First-principles data

1. W3Nb2Ta (space group P4/mmm, tetragonal): PBEsol+DMFT largest screened d-shell local moment in the paramagnetic phase 0.048 Bohr magnetons, maximum short-time (τ = 0) d-shell moment 1.703 Bohr magnetons, quasiparticle mass enhancement factor m*/mb 1.022
2. GaRhSr2N (space group P4/mmm, tetragonal): PBEsol+DMFT largest screened d-shell local moment in the paramagnetic phase 0.044 Bohr magnetons, maximum short-time (τ = 0) d-shell moment 1.176 Bohr magnetons, quasiparticle mass enhancement factor m*/mb 1.034
3. GaPtNb (space group F-43m, cubic), +1% uniaxial strain along [001]: PBEsol+DMFT largest screened d-shell local moment in the paramagnetic phase 0.000 Bohr magnetons, maximum short-time (τ = 0) d-shell moment 1.724 Bohr magnetons
4. RhTa (space group P4/nmm, tetragonal): PBEsol+DMFT largest screened d-shell local moment in the paramagnetic phase 0.069 Bohr magnetons, maximum short-time (τ = 0) d-shell moment 1.244 Bohr magnetons, quasiparticle mass enhancement factor m*/mb 1.070